{"formula": "GaPd2Zr2Sb", "sg": "I-42d", "case": "evaluated at temperature T = 600 K", "xc": "r2SCAN meta-GGA", "κ_lat (a axis) [W/m-K]": 5.8, "lattice thermal conductivity along the b axis [W/m-K]": 5.8, "κ_ph ∥ c [W/m-K]": 5.5}
{"formula": "CaMg2ZnF8", "sg": "Cmmm", "xc": "r2SCAN meta-GGA", "isochoric specific heat capacity (298 K) [J g⁻¹ K⁻¹]": 0.823}
{"formula": "ordered Mg0.5Cd0.5Se0.5S0.5", "sg": "P3m1", "case": "evaluated at temperature T = 300 K", "xc": "r2SCAN+rVV10", "median mean free path of heat carriers [nm]": 33, "median speed of heat-carrying phonons [km s⁻¹]": 2.1, "median lifetime of heat-carrying phonons [ps]": 18}
{"formula": "Tb2SrS4", "sg": "Pnma", "case": "evaluated at temperature T = 600 K", "xc": "r2SCAN meta-GGA", "median v_g of heat-carrying phonons along the κ_max direction [km s⁻¹]": 1.6, "median heat-carrier lifetime in the most thermally conductive direction [ps]": 3.6}
{"formula": "MgP2", "sg": "P43212", "xc": "r2SCAN meta-GGA", "remark": "without LO-TO splitting", "highest optical phonon frequency at Γ [cm-1]": 464}
{"formula": "SnP2S6", "sg": "R3", "xc": "r2SCAN+rVV10 and r2SCAN", "remark": "signs depend on the cell's orientation", "piezoelectric stress coefficient e11 [C/m2]": 0.01, "piezoelectric stress coefficient e14 [C/m2]": -0.07, "piezoelectric stress coefficient e15 [C/m2]": 0.01, "piezoelectric stress coefficient e22 [C/m2]": -0.09, "piezoelectric stress coefficient e31 [C/m2]": -0.01, "piezoelectric stress coefficient e33 [C/m2]": 0.02}
{"formula": "PdSeO3", "sg": "C2/m", "xc": "r2SCAN+rVV10", "convex hull distance ΔE_hull [meV/atom]": 7, "E_coh [eV per atom]": 3.84, "ρ [g/cc]": 5.34}
{"formula": "cubic SnBaO3", "experiment": "linear thermal expansion coefficient = 9.3 10⁻⁶/K (cubic, ceramic, 300 to 1773 K, about 95% dense, dilatometry)", "xc": "r2SCAN meta-GGA", "mean α_L (100 K) [ppm/K]": 4.9, "mean α_L (200 K) [ppm/K]": 7.6, "mean α_L (300 K) [ppm/K]": 9.0, "mean α_L (400 K) [ppm/K]": 9.7, "mean α_L (500 K) [ppm/K]": 10.1, "mean α_L (700 K) [ppm/K]": 10.5}
{"formula": "ordered CuGa0.5Al0.5Se2", "sg": "I-4", "case": "p-type transport", "xc": "r2SCAN + spin-orbit coupling", "remark": "The undoped crystal's own electrons and holes change the coefficient by 10 μV/K or more up to 10¹⁸ per cm³ at 900 K, and the second set's often at heavier doping and lower temperature too. Those values hang on the gap, and on giving electrons and holes the same relaxation time. r2SCAN usually makes a gap too narrow. HSE06 gives these bands a gap of 1.73 eV", "max. power factor/τ (Seebeck magnitude ≥ 100 μV/K, T = 300 K) [×10¹⁰ W/(m K² s)]": 12}
{"formula": "InSe", "sg": "C2/m", "case": "evaluated at temperature T = 600 K", "xc": "r2SCAN+rVV10", "frequency at 50% cumulative lattice thermal conductivity for 100 nm grains [cm-1]": 39, "frequency at 90% cumulative lattice thermal conductivity for 100 nm grains [cm-1]": 87}
{"formula": "ordered Mg0.2Zn0.8Te", "sg": "P3m1", "xc": "r2SCAN+rVV10", "mean on-site force constant Φ_ii of Mg [N/m]": 95, "mean on-site force constant Φ_ii of Zn [N/m]": 85, "mean on-site force constant Φ_ii of Te [N/m]": 116}
{"formula": "spinel Y2CdSe4", "sg": "Fd-3m", "xc": "HSE06 hybrid DFT", "high-frequency dielectric constant": 6.09, "RI": 2.47, "linear birefringence": 0.000, "below-gap reflectance": 0.179, "electronic contribution to the polarizability [Å³ per formula unit]": 29.9}